Simulation summary

rev-vdW-DF2 run on SiF on the (321) surface of molybdenum (remark: this method missed its lab check) finished: ΔE_form with HF, SiH4 and H2 gases as the energy reference = -3.01 eV
RPBE//rev-vdW-DF2 run on H adatom on Rh(111) precovered with 4.0 CH per nm², A = 1.01 nm² (remark: the same calculation in rev-vdW-DF2 missed its lab check on clean surfaces) finished: E_f [reference species: H2(g)] = -0.34 eV, weakening of adsorption relative to the clean surface (positive if weaker) = 0.04 eV
rev-vdW-DF2 run on CHC(O)CHCC(C)CC adsorbed on Ru(10-11) (remark: this method missed its lab check) finished: ΔE_form with CH4, H2O and H2 gases as the energy reference = 9.07 eV
rev-vdW-DF2 run on CCH2CH2CHCCH2CHC adsorbed on Ir(211) (remark: this method missed its lab check) finished: E_form using CH4 gas and H2 gas as references = 5.91 eV
HSE run on F_O defect in amorphous InGaZnO4 with a low mass density of 4.75 g cm⁻³, oxygen position formerly bound to gallium (1.83 Å) and indium (2.10, 2.21 Å), electron chemical potential at the CBM, atomic references ½F2 and ½O2 (remark: a learned potential made the glass; not checked against measurements; one site in one model) finished: energy required to form the defect in charge state +1 = -0.49 eV
optB88-vdW//rev-vdW-DF2 run on W(C2H5)Cl5 on the (110) surface of tungsten (remark: the same calculation in rev-vdW-DF2 missed its lab check; some starts fell apart, so it may be short-lived) finished: formation energy relative to W(s), CH4(g), HCl(g) and H2(g) = -2.79 eV
r2SCAN+rVV10//rev-vdW-DF2 run on CH3NC(CH2)NCH3/Si-terminated CoSi2(111) with an Cl precoverage of 5.4 nm⁻², A = 1.12 nm² (remark: the same calculation in rev-vdW-DF2 missed its lab check on clean surfaces; the surface itself rearranges; the layer has a lower arrangement that the search missed) finished: ΔE_form with CH4, NH3 and H2 gases as the energy reference = 3.06 eV, weakening of adsorption relative to the clean surface (positive if weaker) = -0.95 eV
RPBE//rev-vdW-DF2 run on SiHF2 adsorbed on Si-terminated tetragonal WSi2(112) (remark: the same calculation in rev-vdW-DF2 missed its lab check) finished: ΔE_form with HF, SiH4 and H2 gases as the energy reference = -2.72 eV